Computed values

crystal & symmetry & system & method & remark & result \\
\hline
monoclinic HfO2 & P21/c & N on O's site next to N on O's site, in its lowest form at each charge & HSE06 & the spin is unsure; not checked against measurements & relaxation volume of the defect with charge +2, electron chemical potential at the VBM 4.2 Å^3; Ω$_{rel}$ for q = +2 with E$_F$ at the conduction-band minimum 4.3 Å^3 \\
α-Al$_2$O$_3$ & - & $\mathrm{Ca_{Al}}$–$\mathrm{Ca_{Al}}$ complex, in its lowest form at each charge & r2SCAN & not checked against measurements & Ω$_{rel}$ at q = 0 25.0 Å^3; biaxial strain coefficient of the formation energy, (001) plane, tensile strain positive, charge state q = 0 -763 meV/%; rate of change of the formation energy with uniaxial-stress tensile strain along [100], q = 0, lowest value over orientations -332 meV/%; maximum ∂E$_{form}$/∂ε over orientations, uniaxial tension along [100] with lateral relaxation, charge state 0 -217 meV/% \\